First-principles data

ωB97X-D3(BJ) run on the gas-phase ligand exchange WBr5 + SiH3N(CH3)2 → W(N(CH3)2)Br4 + SiH3Br finished: length of the first reactant's tungsten–bromine bond undergoing reaction = 2.39 Å, MBO(W–Br) for the reacting bond in the first reactant = 1.20, Hirshfeld atomic charge on tungsten in reactant 1 = 0.39 e, Si–N bond length (reacting bond, second reactant) = 1.72 Å, second-reactant Mayer bond order for the Si–N bond that undergoes reaction = 1.11, Hirshfeld charge on Si in the second reactant = 0.34 e
DD-r2SCAN run on 4H-SiC, Ga-on-Si substitution adjacent to a S-on-C substitution, energetically preferred configuration in each charge state (remark: its two charges lie on unlike sites or axes; not checked against measurements) finished: ε(+/0) − Ev = 3.02 eV, pressure dependence of the (+1/0) level above EV, d(ET − EV)/dP = 6 meV/GPa, ∂(E_CBM − ε(+1/0))/∂P = -3 meV/GPa
rev-vdW-DF2 run on solid Cr(C10H15N)(CO)3 (C10H15N has SMILES CC(c1ccccc1)N(C)C), molecular crystal, P212121, Z = 4 (primitive cell) finished: ρ_calc = 1.458 g/cc, minimum cell length = 10.582 Å, second-longest unit-cell edge = 10.786 Å, largest of the lattice parameters a, b and c = 11.384 Å, wavenumber of the softest optical mode at Γ = 28 1/cm
r2SCAN-D4//ωB97X-D3(BJ) run on gaseous ZrFCl, name: chlorofluorozirconium (remark: not checked against measurements; this method's vertical and adiabatic electronic energies are in an impossible order, so at least one is poor) finished: vertical first electron affinity = 1.06 eV
r2SCAN ΔSCF on HSE06 geometries run on Si3N4 on (001)-oriented Si, N atom (bonded to 3 Si at 1.77 to 1.81 Å; 1.5 Å from the defect's centre; 1.9 Å into the Si from the interface) at a Si vacancy (charge 0; 2.5 Å into the Si from the interface) in a stack (remark: atoms' shifts narrowly missed their lab check; one small model of the interface; atoms move off their sites) finished: N 1s core-level shift relative to the same atom in the defect-free structure = -0.11 eV
r2SCAN run on N vacancy close to the Si3N4/Al0.25Ga0.75N interface for the two polar orientations of Al0.25Ga0.75N, 3.3 Å into the Al0.25Ga0.75N from interface 2, the N face, (000-1), of Al0.25Ga0.75N against Si3N4, total charge +2, reaction: H in the N vacancy → the vacancy + H on a nearby anion (remark: one path at one site in one model; a route with other bond changes is lower; the top is that of another move than the named bonds'; a higher saddle may be missing; more than one step, with one saddle converged; only H's modes are counted; not checked against measurements) finished: ΔE_ZPE‡ (forward, H) = 0.131 eV, zero-point energy contribution to the forward reaction barrier for deuterium = 0.093 eV, ZPE(transition state) − ZPE(final state) for hydrogen = -0.021 eV, zero-point correction to the reverse barrier with deuterium = -0.015 eV, ZPE correction to ΔE_rxn with ordinary hydrogen (protium) = 0.153 eV, change in reaction energy due to zero-point energy, deuterated = 0.108 eV
r2SCAN run on (-111) surface of monoclinic HfO2, hydroxylated with 2.3 terminal and 2.3 bridging OH groups per nm², after addition of 6.1 HF per nm², recoil ejection of H2O from the surface, H2O kicked as a whole along the outward surface normal, no covalent bonds to the surface, O outermost, 1.31 nm² cell, 0 K finished: group-internal mean O–H bond length, pre-kick = 0.97 Å, O-H distance at its nearest contact with the surface (before the kick) = 1.58 Å, summed Bader atomic charges of the moiety before the momentum kick = 0.05 e, q_Bader of the kicked O (before the kick) = -1.30 e
HSE06-D3(BJ)//r2SCAN+rVV10 run on hydroxylated β-Ga2O3(010) with 5.8 terminal and 5.8 bridging OH/nm², reaction O-H* + O-ZnEt* → (O)2Zn* + C2H6 (later ligand exchange; following O-H* + ZnEt2 → O-ZnEt* + C2H6; the grafted Zn is bonded to one O and two OH of the surface), lateral cell area of 1.37 nm² (remark: r2SCAN+rVV10 missed its lab check on barriers; a higher saddle may lie on the way) finished: reaction barrier = 1.32 eV, Ea,rev (from adsorbed products) = 1.67 eV